According to CCSD(T)//ωB97X-D3(BJ), the gas-phase dissociative electron attachment e⁻ + SiH2(vinyl) → SiH(vinyl)⁻ + H (remark: not checked against measurements) has a thermodynamic threshold (T = 0 K) of 1.83 eV. According to ωB97M-V//ωB97X-D3(BJ), the SnBr₂ + I⁻ channel of DEA to gaseous SnBr₂I (remark: not checked against measurements) has a thermodynamic threshold (T = 0 K) of -2.13 eV. At the ωB97M-V//ωB97X-D3(BJ) level, the dissociative (e,2e) reaction of gas-phase MoCl(OH) leading to neutral Mo(OH) and the Cl⁺ ion (remark: not checked against measurements) shows a thermodynamic threshold (T = 0 K) of 17.25 eV. At the r2SCAN-D4//ωB97X-D3(BJ) level, the gas-phase dissociative electron attachment e⁻ + Ti(SiH3)4 → Ti(SiH3)3⁻ + SiH3 (remark: not checked against measurements) shows a thermodynamic threshold (T = 0 K) of -0.72 eV.